Crystal	Symmetry	Case	Method	Remark	Result
Mg₅ZnO₆	P31m	(10-10)-plane biaxial strain: +1%	DFT (r2SCAN)	-	orientationally averaged effective hole mass (harmonic average) 1.402 m_e; strain energy 1.208 meV atom⁻¹; average in-plane normal stress (+ tensile, − compressive) 1.812 GPa
lithium aluminum disulfide (LiAlS₂)	P3m1	-	DFT (r2SCAN)	doubtful	orientationally averaged effective hole mass (harmonic average) 0.966 m_e
Cs4PtNiH4	P4/mmm	-	DFT (PBEsol)	doubtful	orientationally averaged effective hole mass (harmonic average) 3.256 m_e
WMo₃O₁₂	Pm	-1.5% uniaxial deformation along [100]	rVV10	-	orientationally averaged effective hole mass (harmonic average) 1.734 m_e; strain energy 1.547 meV atom⁻¹; uniaxial stress σ (positive in tension) -2.616 GPa
delafossite ScCuO2	R-3m	-	PBE+U	doubtful	orientationally averaged effective hole mass (harmonic average) 1.705 m_e
Ge2HfSiN4O2	P1	-1% uniaxial strain along [010]	DFT (PBE)	-	orientationally averaged effective hole mass (harmonic average) 4.342 m_e; strain energy 0.624 meV atom⁻¹; uniaxial stress σ (positive in tension) -1.225 GPa
beta-germanium nitride	-	+1.5% uniaxial deformation along [0001]	DFT (PBE)	-	orientationally averaged effective hole mass (harmonic average) 1.761 m_e; strain energy 2.917 meV atom⁻¹; uniaxial stress σ (positive in tension) 4.877 GPa
La2ScAlO6	I4/m	+1.6% biaxial strain in the (001) plane, other dimensions held	DFT (PBEsol)	-	orientationally averaged effective hole mass (harmonic average) 1.062 m_e; strain energy 6.742 meV atom⁻¹; average in-plane normal stress (+ tensile, − compressive) 5.843 GPa
Cs₆CdZnBr₁₀	I-42m	-	DFT (PBE)	doubtful	orientationally averaged effective hole mass (harmonic average) 2.756 m_e
calcio-olivine (dicalcium silicate)	-	(001)-plane biaxial strain: -1.5%	DFT (r2SCAN)	-	orientationally averaged effective hole mass (harmonic average) 3.627 m_e; strain energy 3.648 meV atom⁻¹; average in-plane normal stress (+ tensile, − compressive) -2.566 GPa
TiSiC2	P3m1	-	DFT (PBEsol)	doubtful	orientationally averaged effective hole mass (harmonic average) 1.011 m_e
CrOI	-	2D slab	DFT (r2SCAN)	not the ground state; doubtful	orientationally averaged effective hole mass (harmonic average) 0.660 m_e
W₂Se₃Te	P3m1	-	PBE+D3(BJ)	-	orientationally averaged effective hole mass (harmonic average) 0.956 m_e
beta-silicon nitride	P6₃/m	-	PW91	-	orientationally averaged effective hole mass (harmonic average) 1.001 m_e
zinc aluminate spinel	Fd-3m	-	DFT (PBEsol)	doubtful	orientationally averaged effective hole mass (harmonic average) 0.871 m_e
ZrSSe	-	sheet, +1.6% biaxial strain in its plane	GLLB-SC	-	orientationally averaged effective hole mass (harmonic average) 0.266 m_e